First-principles data

Compound & Symmetry & Case & Method & Result \\
\hline
monoclinic Zn$_2$Ge$_3$O$_8$ & No. 12 & electrons & r2SCAN+SOC & Seebeck coefficient at room temperature and a carrier concentration of 1e+18 cm⁻³ -336 uV/K; Seebeck coefficient at room temperature and a carrier concentration of 1e+19 cm⁻³ -153 uV/K; Seebeck coefficient at room temperature and a carrier concentration of 1e+20 cm⁻³ -42 uV/K \\
orthorhombic PbZrO$_3$ & No. 62 & holes & HSE06+SOC & Seebeck coefficient at room temperature and a carrier concentration of 1e+18 cm⁻³ 563 uV/K; Seebeck coefficient at room temperature and a carrier concentration of 1e+19 cm⁻³ 367 uV/K; Seebeck coefficient at room temperature and a carrier concentration of 1e+20 cm⁻³ 184 uV/K; Seebeck coefficient at room temperature and a carrier concentration of 1e+21 cm⁻³ 60 uV/K \\
tetragonal LiBeP & No. 129 & holes & r2SCAN+SOC & Seebeck coefficient at room temperature and a carrier concentration of 1e+18 cm⁻³ 571 uV/K; Seebeck coefficient at room temperature and a carrier concentration of 1e+19 cm⁻³ 373 uV/K; Seebeck coefficient at room temperature and a carrier concentration of 1e+20 cm⁻³ 181 uV/K; Seebeck coefficient at room temperature and a carrier concentration of 1e+21 cm⁻³ 45 uV/K \\
orthorhombic BeSiAsP & No. 24 & electrons & r2SCAN+SOC & Seebeck coefficient at room temperature and a carrier concentration of 1e+18 cm⁻³ -373 uV/K; Seebeck coefficient at room temperature and a carrier concentration of 1e+19 cm⁻³ -188 uV/K; Seebeck coefficient at room temperature and a carrier concentration of 1e+20 cm⁻³ -71 uV/K; Seebeck coefficient at room temperature and a carrier concentration of 1e+21 cm⁻³ -36 uV/K \\